Simulation summary

Compound	Symmetry	Theory	Remark	ΔHf [eV per atom]	experiment
SrZrBi2O8	C2/m	BLYP	-	-1.88	-
calcium cadmium zinc oxide (CaCdZnO₃)	P2₁/m	r2SCAN	-	-1.97	-
Al₂B₂PAs₃	Cm	HSE06	-	-0.17	-
iron nickel mercury nitride (FeNi₂HgN)	P4/mmm	r2SCAN	-	0.00	-
intermetallic NbPd₂Al	P4/mmm	RPA@r2SCAN	-	-0.62	-
zinc molybdenum nitride (Zn₃MoN₄)	I-42m	PBEsol	-	-0.26	-
indium gallium aluminum antimonide (InGaAlSb₃)	Cc	r2SCAN+D4	-	-0.22	-
barium silver indium germanide (BaAgIn₂Ge)	Imm2	PBEsol	-	-0.38	-
YCoBN	P4/nmm	HSE06	-	-1.00	-
intermetallic Cu₅Ag	P-6m2	vdW-DF-cx	-	0.08	-
calcium palladium arsenide (Ca₃PdAs₄)	Immm	HSE06	-	-1.00	-
ScAgTe2	P3m1	HSE06	-	-0.97	-
Hf₂TiSeS₅	P1	optB86b-vdW	doubtful: it includes the strain energy of another functional's geometry	-1.58	-
zinc mercury selenide (Zn₂HgSe₃)	I2₁2₁2₁	MACE-MPA-0 (machine-learned potential)	-	-0.39	-
strontium tin sulfide (SrSnS₂)	Cm	r2SCAN	-	-1.46	-
6H-zinc sulphide	P6₃mc	PET-OMAD-S (machine-learned potential)	-	-0.83	ZnS (phase not stated): formation enthalpy = -202.9 kJ/mol, or -1.051 eV/atom (298 K)
intermetallic Sc₃Hf₂ZrIr₆	C2/m	HSE06	-	-1.13	-
copper gallium scandium telluride (Cu₂GaScTe₄)	I-4	mBEEF	doubtful: it includes the strain energy of another functional's geometry	-0.53	-
BaPH	R3m	RPA@r2SCAN	-	-0.88	-
intermetallic Sr₈CoIrAu₂	I4/mmm	r2SCAN	doubtful: the cell isn't fully relaxed	-0.19	-
intermetallic TiCo₃Zn₂	P4/mmm	r2SCAN	-	-0.10	-
intermetallic Ag₂Pt₅Cu	I4/mmm	r2SCAN	-	-0.02	-
intermetallic AlTiZnGa	Pmmm	AM05	-	-0.43	-
Cd₂MgSeTe₂	P3m1	PET-OMAD-S (machine-learned potential)	-	-0.59	-
HfTiOS	P6₃mc	r2SCAN	-	-1.89	-
intermetallic Au₂InZn₃	P-4m2	LDA	-	0.00	-
intermetallic BaAuSn₃	I4mm	optB86b-vdW	-	-0.57	-
Hg₆SeTe₅	P-4m2	HSE06	doubtful: it includes the strain energy of another functional's geometry	-0.27	-
intermetallic Y₁₀ZnIn	I4/mmm	optB88-vdW	doubtful: it includes the strain energy of another functional's geometry	-0.12	-
ordered In₀.₅Ga₀.₅N	Pmc2₁	r2SCAN+D3(BJ)	doubtful: it includes the strain energy of another functional's geometry	-0.39	-
Gd2S3-type scandia	Pnma	r2SCAN+D3(BJ)-ATM	doubtful: it includes the strain energy of another functional's geometry	-3.77	Sc2O3 (cubic, Ia-3): formation enthalpy = -3.9556 eV/atom (298 K)
Sb₂S₅ (antimony(V) sulfide)	Fdd2	BLYP	-	-0.16	-